First-principles data

formula & symmetry & theory & ρ [g/cm^3] & ΔE vs. competing phases [meV per atom] & cohesive energy (E$_{coh}$) [eV atom⁻¹] & N(E$_{F}$) [per eV per atom] \\
\hline
HfNbC2 & R-3m & r²SCAN+rVV10 & 10.44 & -3 & 8.13 & 0.31 \\